DFT results

Formula; Case; Functional; Remark; Core-level O 1s binding-energy shift (relative to its element's mean in the defect-free film) [eV]
amorphous InGaZnO4 (cooled at 270 K/ps); "O atom (neighbours Ga at 1.86 Å (which has 4 O), Zn at 2.05 Å (4 O), In at 2.18 Å (6 O), In at 2.36 Å (6 O); 2.58 Å from the defect) at an O vacancy (charge 0; the missing O was bonded to 1 In, 2 Ga and 1 Zn; nearest metals In at 1.2 Å, Ga at 1.7 Å, Ga at 2.3 Å, Zn at 2.6 Å and In at 3.6 Å)"; r2SCAN ΔSCF; "not checked against measurements; a learned potential made the glass"; 0.48